First-principles data

the gas-phase dissociative electron attachment e⁻ + PH(CF3) → P(CF3) + H⁻ by ωB97M-V//ωB97X-D3(BJ) (remark: not checked against measurements) -> thermochemical threshold energy at 0 K 2.56 eV
C49 TiSi2 (Cmcm) by TASK (remark: not checked against measurements) -> Fermi surface area summed over both spins 13.4 Å⁻², mean Fermi velocity 5.42 ×10⁵ m/s, density of states at the Fermi level 0.234 states/(eV atom)
gas-phase reaction SiMe3(NC4H8) → SiMe2(NC4H8) + Me, NC4H8: pyrrolidino by r2SCAN-D4//PBE0-D3(BJ) -> bond dissociation enthalpy at 298 K 347.5 kJ/mol
amorphous 2:1:1 indium-gallium-zinc oxide, In atom (bonded to 6 O; 2.95 Å from the defect) at interstitial H (charge -1; as a hydroxyl; nearest metals In at 2.6 Å, In at 2.6 Å, Ga at 2.6 Å, In at 3.0 Å and In at 3.1 Å) by r2SCAN (remark: not checked against measurements; a learned potential made the glass; it may ionize in a larger cell; metals trap two of the electrons, and in HSE06 such forms are almost never as stable as charge +1; includes a lasting rearrangement of the glass; without the cell's charged background, about 0.2 eV higher per unit of positive charge; with the core hole its sign may differ) -> initial-state In 1s binding-energy shift (relative to its element's mean in the defect-free film) 0.14 eV, initial-state In 1s binding-energy shift (relative to the same atom without the defect) -0.04 eV
[Co(C₅H₅N)(H₂O)₅]²⁺ dissolved in water, octahedral, quartet, ligand bound by 1 ring N; ligand, in any protonation state: pyridine by B3LYP-D4/C-PCM with no outer waters -> bond length from Co to the ligand's ring N 2.108 Å, shortest bond length from Co to water 2.132 Å, longest bond length from Co to water 2.148 Å
low-density amorphous structure of InGaZnO₄ at 4.75 grams per cubic centimetre, O atom (bonded to 2 In and 1 Ga; 3.18 Å from the defect) at interstitial H (charge -1; as a hydroxyl; nearest metals Zn at 2.3 Å, In at 2.6 Å, In at 2.7 Å, In at 2.8 Å and Ga at 2.9 Å) by r2SCAN (remark: such values missed their lab check; a learned potential made the glass; metals trap two of the electrons, and in HSE06 such forms are almost never as stable as charge +1; includes a lasting rearrangement of the glass) -> quadrupole coupling C_Q of ¹⁷O 5.48 MHz, field-gradient asymmetry η 0.62
the reaction O2* → 2 O* on Ru(0001) precovered with 5.9 O per nm², 1.02 nm² cell by rev-vdW-DF2 (remark: not checked against measurements) -> reaction energy (each species adsorbed separately) -2.81 eV
gaseous Si(NMe2)3(OMe) by PBE0-D3(BJ) -> dipole moment 0.96 D, HOMO energy -5.95 eV, theoretical HOMO-LUMO gap 5.69 eV, zero-point energy 766.9 kJ/mol, standard entropy at 298 K 553 J/(mol K), harmonic wavenumber of the strongest infrared band 1028 cm-1
substitutional N on the O site in amorphous In-Ga-O (In:Ga = 2:1), O site, originally CN = 3 with r(O–Ga) = 1.87, 1.92 Å and r(O–In) = 2.24 Å, EC − EF = 0, w.r.t. ½N₂ and ½O₂ by DD-PBE0 (remark: a learned potential made the glass; not checked against measurements, and a related check on crystals missed; one site in one model; may include the glass's own relaxation) -> formation energy (charge +1) 4.90 eV, formation energy (charge -1) 3.71 eV
polar o-phase (Pca21) ZrO₂ (101) film with 8 layers of metal ions and vacuum on both sides, polar axis c, with 1 × (3 O replaced by 2 N) on each face per 37 Å² cell, faces named by its polarization as cut by r2SCAN+rVV10 (remark: not checked against measurements; the film left that phase as it relaxed, and what it became depends on the search) -> change from the bulk in the spacing between cation layers 7 and 8 (counted from the polarization's positive face) -24.0 %
2H-MoS2 (P63/mmc), F on S's site next to O on S's site, 2H polytype, at the measured lattice, charge +1, atom: O with 3 Mo at 2.04 Å and 1 F at 2.38 Å, part of the defect by r2SCAN ΔSCF (remark: such values missed their lab check) -> core-level O 1s binding-energy shift (relative to O on S's site at charge 0) 0.73 eV, initial-state part of the O 1s shift (relative to O on S's site at charge 0) 0.64 eV, final-state (screening) part of the O 1s shift (relative to O on S's site at charge 0) 0.09 eV
gaseous Ti(NH2)(NMe2)2, name: amidobis(dimethylamido)titanium by ωB97X-D3(BJ) -> zero-point energy 5.122 eV
the gas-phase reaction Rh(thd)(CO)2 → Rh(CO)2 + thd, thd: 2,2,6,6-tetramethyl-3,5-heptanedionato by a collision-limit estimate on ωB97M-V//PBE0-D3(BJ) (remark: not checked against measurements) -> log10 of an upper bound on the high-pressure rate constant in s⁻¹ (200 °C) -23.0, log10 of an upper bound on the high-pressure rate constant in s⁻¹ (300 °C) -15.0, log10 of an upper bound on the high-pressure rate constant in s⁻¹ (400 °C) -9.4
diffusion of the Al vacancy along the Σ9 (221)[1-10] symmetric tilt grain boundary in CsCl-type RuAl by r2SCAN (remark: not checked against measurements; not relaxed in its magnetic state) -> segregation energy from the same defect in bulk RuAl (negative if bound) -1.14 eV
otherwise H-saturated Si(110) surface, band of the rock of SiH3 bonded to Si (mixed with the motion of the slab's own bonds; 2 modes per cell) at the reacting site after the step SiH3Cl(g) → SiH3* + Cl* (at two bonded surface atoms (bare Si and bare Si)), lateral cell size 1.3 nm² by PBEsol (remark: the product may have lower forms) -> harmonic wavenumber (intensity-weighted mean) 505 cm-1
wurtzite-structure ZnS with 8.33% of its cation sites occupied by Mg, single-domain, fully relaxed Zn₄₄Mg₄S₄₈ supercell, one special quasi-random structure by r2SCAN (remark: not checked against measurements) -> elastic constant C11 123 GPa, elastic constant C12 58 GPa, elastic constant C13 45 GPa, elastic constant C33 145 GPa, elastic constant C44 28 GPa
a-TiO₂ (4.1 OH/nm²), reaction O-H* + TiCl4 → O-TiCl3* + HCl at a full inhibitor layer of aniline (bound by aniline + OH* → C6H6N* + H2O; 2.7 per nm²), 10 Pa gas pressure, 1.46 nm² cell by transition-state theory on HSE06-D3(BJ)//r2SCAN+rVV10 (remark: not checked against measurements; one patch of a glass that a learned potential made; with estimated vibrations) -> log10 of the net rate per site in s⁻¹, ignoring competing reactions (150 °C) 2.0, log10 of the net rate per site in s⁻¹, ignoring competing reactions (250 °C) 3.9, log10 of the net rate per site in s⁻¹, ignoring competing reactions (350 °C) 4.2
Cu (No. 225), brittle cleavage along a (111) sheet of Cr solutes occupying Cu lattice sites, Cr areal density 4.52 nm⁻², i.e. 1 per 4 in-plane primitive cells, uncharged cell, interlayer spacing 2.06 Å at the cut by PBEsol on rescaled r2SCAN geometries (remark: not checked against measurements) -> relaxed work of separation (both faces together) 3.35 J/m²
AlN (No. 186), hexagonal wurtzite, hydrostatic pressure held at 8 GPa, stretched along [21̄1̄0], other stresses kept at their hydrostatic values, stress and strain zeroed after pressurization by PBEsol -> true tensile stress (at 13.8% tensile strain) 26.1 GPa
bare NiSi(010), in the setting Pnma, whose b is the shortest axis, Cl atom (bonded to Si of the surface) of reacted SiMeCl3 (split into CH3Cl2Si (on Ni and Si) and Cl (on Si)), coverage 0.89 per nm² by PBEsol ΔSCF on r2SCAN+rVV10 geometries (remark: its lab check passed, but had no case like this; the thin slab distorts; the surface is metastable, as it has a lower form; other products may be lower) -> core-level Cl 2p3/2 binding energy (from the Fermi level, calibrated to one measured line) 198.75 eV
In-Zn-O in the amorphous phase (In:Zn at. ratio 1:2), O atom (neighbours Zn at 1.90 Å (which has 4 O), Zn at 2.06 Å (4 O), In at 2.23 Å (6 O), Zn at 2.26 Å (4 O); H at 2.28 Å; 2.28 Å from the defect) with the most spin in its sphere at interstitial H (charge 0; as H on metal; nearest metals Zn at 1.7 Å, Zn at 1.8 Å, In at 2.8 Å, Zn at 2.9 Å and Zn at 3.3 Å) by r2SCAN (remark: a learned potential made the glass; the structure isn't a minimum in HSE06; this form is never the stable one in HSE06) -> isotropic ¹⁷O hyperfine coupling -52.0 MHz, principal ¹⁷O hyperfine value (smallest in size) -10.0 MHz, principal ¹⁷O hyperfine value (middle in size) -11.0 MHz, principal ¹⁷O hyperfine value (largest in size) -134 MHz
one bismuth atom on a suspended hexagonal BN single layer with a four-atom nanopore centred on a missing N site, its three neighbours also missing by RPBE on r2SCAN+rVV10 geometries (remark: not checked against measurements; leaving the opening costs more) -> barrier to pass through the sheet from where it lands 0.30 eV
first transition state in the aqueous oxidation of the Ge-Si bond of Ge(OSiH3)(SiH3)2-SiH3 (a cluster model of SiGe under its native oxide) by H2O2, 3 further explicit waters, etchant at 1 mol/L, multistep oxidation; at this point: Si-O forms and H transfer by B3LYP-D4/C-PCM -> Ge-Si distance (bond to the leaving group) 2.505 Å, magnitude of the imaginary frequency 417 cm-1
tetragonal (P42/nmc) ZrO2 with Nd on 6.25% of the cation sites and compensating vacancies on 1.56% of the O sites, clamped to the polar phase's (001) plane at +2% biaxial strain, in its own lowest orientation, one quasi-random Zr30Nd2O63 cell by r2SCAN (remark: the same calculation in r2SCAN+rVV10 missed its lab check; the tetragonal cell is distorted, and is tetragonal only on average) -> mean static permittivity (at fixed strain) 32.0, static permittivity normal to the film (at fixed strain, with its fourfold axis in the film's plane) 36.8, lowest principal static permittivity (at fixed strain) 19.5, middle principal static permittivity (at fixed strain) 33.3, highest principal static permittivity (at fixed strain) 43.3